Q: What does r²SCAN give for Sc6NS2 (space group P21/c)?
A: The number of electrons in occupied 3d states per Sc atom is 1.8, the occupied Sc 3d band center relative to the Fermi level is -1.60 eV, the number of electrons in occupied 2p states per N atom is 4.3, the occupied N 2p band center relative to the Fermi level is -4.11 eV, the number of electrons in occupied 3p states per S atom is 4.7 and the occupied S 3p band center relative to the Fermi level is -5.59 eV.

Q: What does r2SCAN+rVV10 give for C8H15NO2 (space group P-1)?
A: The number of electrons in occupied 2p states per C atom is 2.9, the C 2p-band center vs. VBM (occupied states) is -4.30 eV, the number of electrons in occupied 1s states per H atom is 0.7, the H 1s-band center vs. VBM (occupied states) is -4.84 eV, the number of electrons in occupied 2p states per O atom is 4.7 and the O 2p-band center vs. VBM (occupied states) is -2.36 eV.

Task: estimate the r²SCAN result for the Sr-Ag-Al compound Sr2Ag7Al3 (space group P2/m).
Answer: number of electrons in occupied 4d states per Ag atom 9.8, occupied Ag 4d band center relative to the Fermi level -5.19 eV, number of electrons in occupied 3p states per Al atom 2.8 and occupied Al 3p band center relative to the Fermi level -2.76 eV

Q: What does r²SCAN give for manganese ruthenium arsenide (MnRuAs6) (space group C2/m)?
A: The number of electrons in occupied 4p states per As atom is 3.4 and the occupied As 4p band center relative to the Fermi level is -3.58 eV.

Q: What does r²SCAN give for zircon-type LuVO4 (space group I41/amd)?
A: The number of electrons in occupied 2p states per O atom is 4.8 and the O 2p-band center vs. VBM (occupied states) is -2.05 eV.

Task: estimate the r²SCAN result for Pb(OH)I (space group Pnma).
Answer: number of electrons in occupied 1s states per H atom 0.3, H 1s-band center vs. VBM (occupied states) -6.02 eV, number of electrons in occupied 5p states per I atom 5.4 and I 5p-band center vs. VBM (occupied states) -1.00 eV

Q: What does r²SCAN give for NaCl-type ThGe?
A: The number of electrons in occupied 6d states per Th atom is 2.7, the occupied Th 6d band center relative to the Fermi level is -1.95 eV, the number of electrons in occupied 5f states per Th atom is 0.4, the occupied Th 5f band center relative to the Fermi level is -1.17 eV, the number of electrons in occupied 4s states per Ge atom is 1.3 and the occupied Ge 4s band center relative to the Fermi level is -7.67 eV.

Task: estimate the r²SCAN result for VNi6Ir2 (space group C2/m).
Answer: number of electrons in occupied 3d states per V atom 3.9, occupied V 3d band center relative to the Fermi level -2.74 eV, number of electrons in occupied 3d states per Ni atom 8.8, occupied Ni 3d band center relative to the Fermi level -2.21 eV, number of electrons in occupied 5d states per Ir atom 8.0 and occupied Ir 5d band center relative to the Fermi level -3.67 eV

Task: estimate the r2SCAN+rVV10 result for barium tantalum selenide (BaTa2Se6) (space group P-31m).
Answer: number of electrons in occupied 5p states per Ba atom 6.0, Ba 5p-band center vs. VBM (occupied states) -12.89 eV, number of electrons in occupied 5d states per Ta atom 3.5, number of electrons in occupied 4p states per Se atom 4.6 and Se 4p-band center vs. VBM (occupied states) -2.20 eV

Task: estimate the r²SCAN result for the La-Cu-Ga-Al compound La2Cu4GaAl (space group P-3m1).
Answer: number of electrons in occupied 4s states per Ga atom 1.3, occupied Ga 4s band center relative to the Fermi level -6.91 eV, number of electrons in occupied 4p states per Ga atom 2.7, occupied Ga 4p band center relative to the Fermi level -2.58 eV, number of electrons in occupied 3p states per Al atom 2.7 and occupied Al 3p band center relative to the Fermi level -2.52 eV

Task: estimate the r2SCAN+rVV10 result for NiTeSe2 (space group P21).
Answer: number of electrons in occupied 4p states per Se atom 4.5 and Se 4p-band center vs. VBM (occupied states) -3.36 eV

Q: What does r²SCAN give for ordered CaGa2.5Al1.5 (space group P-4m2)?
A: The number of electrons in occupied 4s states per Ga atom is 1.1, the occupied Ga 4s band center relative to the Fermi level is -6.81 eV, the number of electrons in occupied 4p states per Ga atom is 2.3, the occupied Ga 4p band center relative to the Fermi level is -3.67 eV, the number of electrons in occupied 3p states per Al atom is 2.4 and the occupied Al 3p band center relative to the Fermi level is -3.49 eV.